DFT results

The band of the antisymmetric Si-C stretch of CH3 bonded to Si (mixed with the rock of CH3 bonded to Si; one mode per cell) at the reacting site after the step O-H* + SiMe3(NMe2) → O-SiMe3* + HNMe2 on α-cristobalite SiO2(101) with 4.9 single silanols per nm² (1.6 nm² cell) was studied in HSE06-D3(BJ) (remark: such values missed their lab check in r2SCAN+rVV10; the product may have lower forms; less sure, as it couples to atoms that were held), where its vibrational frequency in the harmonic approximation equals 696 cm^-1.